Simulation summary

HSE run on B5N3PAs [Imm2] finished: calculated widest gap near the Fermi level = 1.171 eV, calculated gap between filled and empty levels = 1.171 eV
HSE run on Sc2HfSiO7 [Cm], neutral O vacancy (site 5 of 5), 44-atom cell finished: calculated widest gap near the Fermi level = 3.459 eV, calculated gap between filled and empty levels = 2.646 eV